Computed values

## clean tungsten (110) surface, reaction MoF6 → MoF5* + F* at a full inhibitor layer of (dimethylamino)trimethylsilane (bound by SiMe3(NMe2) → SiC5H14N* + ½ H2; 2.0 per nm²), 1.48 nm² slab cell, gas phase at 10 Pa
transition-state theory on optB88-vdW//r2SCAN+rVV10 results
remark: not checked against measurements; an unconfirmed saddle; the inhibitors move aside, over an unknown barrier; with estimated vibrations
log10 kr (reverse reaction, kr in s⁻¹) at 400 °C: 6.8
log10 of the reaction probability per impingement at T = 400 °C: 0.0

## clean ruthenium (0001) surface, reaction C8H10N* + H2 → PhNMe2 + H* at a full inhibitor layer of N,N-dimethylaniline (bound by PhNMe2 → C8H10N* + ½ H2; 1.9 per nm²), 1.57 nm² slab cell, gas phase at 10 Pa
transition-state theory on r2SCAN+rVV10 results
remark: this method missed its lab check on layers' densities and losses; a lower path may exist; the saddle may be that of another motion
Arrhenius activation energy at 250 °C, relative to the adsorbed state: 0.52 eV
log10(ν / s⁻¹) of the reaction out of the adsorbed state at 250 °C: 11.9
log10 of the first-order rate constant for reaction of the adsorbed species, in s⁻¹, at 250 °C: 7.0
log10 kr (reverse reaction, kr in s⁻¹) at 250 °C: 2.4
log10 of the reaction probability per impingement at T = 250 °C: -12.8

## alpha-cristobalite SiO2(101) with 4.9 surface NH2 sites/nm², reaction N-H* + Hf(MeCp)2Me(OMe) → N-Hf(MeCp)2(OMe)* + CH4 (Hf(MeCp)2Me(OMe) = methoxo(methyl)bis(methylcyclopentadienyl)hafnium), 1.63 nm² slab cell, gas phase at 10 Pa
transition-state theory on HSE06-D3(BJ)//r2SCAN+rVV10 results
remark: r2SCAN+rVV10 missed its lab check on sticking probabilities; the slab has a lower form; the surface is metastable, as it has a lower form; with estimated vibrations
log10 of the first-order rate constant for reaction of the adsorbed species, in s⁻¹, at 250 °C: -2.5

## a-HfO2 with a surface OH coverage of 6.7 per nm², reaction C3H7O* + H2O → iPrOH + OH* at a full inhibitor layer of isopropanol (bound by iPrOH + OH* → C3H7O* + H2O; 5.0 per nm²), 1.19 nm² slab cell, gas phase at 10 Pa
transition-state theory on HSE06-D3(BJ)//r2SCAN+rVV10 results
remark: r2SCAN+rVV10 missed its lab check on layers' densities and losses; an unconfirmed saddle; one patch of a glass that a learned potential made; the top comes before the co-reactant splits; with estimated vibrations
Arrhenius activation energy at 250 °C, relative to the adsorbed state: 0.88 eV
log10 of the first-order rate constant for reaction of the adsorbed species, in s⁻¹, at 250 °C: 6.9
log10 of the reaction probability per impingement at T = 250 °C: -3.9

## bare (100) face of TiN, reaction [C2H6N]* + RuCpEt(CO)2 → [C2H6N]Ru(C5H5)Et(CO)* + CO (RuCpEt(CO)2 = dicarbonyl(cyclopentadienyl)(ethyl)ruthenium) at a full inhibitor layer of bis(dimethylamino)dimethylsilane (bound by SiMe2(NMe2)2 → SiC4H12N* + C2H6N*; 1.1 per nm²), lateral cell area: 1.78 nm²
optB88-vdW//r2SCAN+rVV10 results
remark: not checked against measurements
final-state energy with products adsorbed, relative to reactants at infinite separation: -0.06 eV
net reaction energy with reactants and products at infinite separation: 0.84 eV

## clean NiSi(010) (Pnma setting, b the shortest axis), reaction Hf(NMe2)4 → C8H23HfN4* + H* (by C-H scission; Hf(NMe2)4 = tetrakis(dimethylamido)hafnium) at a full inhibitor layer of butanethiol (bound by BuSH → C4H9S* + H*; 4.4 per nm²), less one molecule per cell,, lateral cell area: 1.13 nm²
rev-vdW-DF2//r2SCAN+rVV10 results
remark: not checked against measurements; crowded by its periodic images; the inhibitors move aside, over an unknown barrier; the reference layer relaxed to a lower form; the slab has a lower form
barrier height measured from the adsorbed state: 1.96 eV

## bare Cu(111), reaction [C4H7O2]* + Hf(NMe2)4 → NMe2* + [C4H7O2]Hf(NMe2)3* (Hf(NMe2)4 = tetrakis(dimethylamido)hafnium) at a full inhibitor layer of butanoic acid (bound by nPrCOOH → C4H7O2* + ½ H2; 6.1 per nm²), less one molecule per cell,, 1.48 nm² cell, gas at 10 Pa
transition-state theory on rev-vdW-DF2//r2SCAN+rVV10 results
remark: not checked against measurements; a product has no bond to the surface, and might desorb; with estimated vibrations
log10 of the net rate per site in s⁻¹ at 150 °C, ignoring competing reactions: -34.3
log10 of the net rate per site in s⁻¹ at 250 °C, ignoring competing reactions: -28.8
log10 of the net rate per site in s⁻¹ at 350 °C, ignoring competing reactions: -25.0